Calculated properties

DD-r2SCAN + one-dimensional multiphonon theory with HSE06 coupling predicts that a vacancy on the O sublattice (V_O) in ferroelectric orthorhombic HfO2 (on the O site with 4 Hf neighbours at a mean 2.18 Å, net spin 1 μB at charge -1 and 0 μB at charge -2) (remark: such values missed their lab check badly, and real capture can be far faster) has a σ_n (direct multiphonon, 300 K, q = -1) of 3e-17 cm².

rev-vdW-DF2 gives *MoF6 → *MoF5 + *F on CH3*-precovered Mo(110), 5.3 CH3* nm⁻² (1.12 nm² cell) (remark: this method missed its lab check on clean surfaces' barriers; the barrier may be too high, as the path starts above the reactants' lowest state) an energy barrier for the surface reaction from the adsorbed initial state of 0.48 eV and a transition-state level on the energy profile, with the gas-phase reactant as zero of -2.14 eV.

ωB97M-V//r2SCAN+rVV10 with a CCSD(T) cluster correction gives the reaction O-H* + Si(nPr)Cl3 → O-Si(nPr)Cl2* + HCl (first ligand exchange) on amorphous SiO2 with 4.1 OH per nm² (1.45 nm² cell) (remark: not checked against measurements; one patch of a glass that a learned potential made) an adsorption energy before reaction (negative if bound) of -0.85 eV, an overall reaction energy, from separated reactants to separated products of -0.47 eV, an energy of the adsorbed products relative to the separated reactants, before desorption of -0.73 eV and an energy cost of desorbing the gaseous product from the surface of 0.26 eV.

r2SCAN on HSE06 geometries predicts that a F–Pt defect pair (F_i–Pt_Si) in diamond cubic Si (charge 0, spin 1/2, about Cs symmetry, nucleus: Si with 1 F at 1.85 Å, 1 Pt at 2.25 Å and 2 Si at 2.34 Å, 2.25 Å from the atom with the most spin) (remark: sensitive to the k-mesh; the isotropic part lacks core polarization) has an A_iso(²⁹Si) of 22.0 MHz and a ²⁹Si anisotropic hyperfine parameter b (with A∥ = a + 2b) of -1.40 MHz.

HISS + one-dimensional multiphonon theory with HSE06 coupling predicts that interstitial N in InGaZnO4 (P2/m) (with its cations ordered, net spin 0 μB at charge +5 and 1 μB at charge +4) (remark: one charge is never the lowest (negative U); an unsure charge correction; other routes probably dominate; such values missed their lab check badly, and real capture can be far faster) has a σ_n (direct multiphonon, 300 K, q = +5) of 2.9e-22 cm².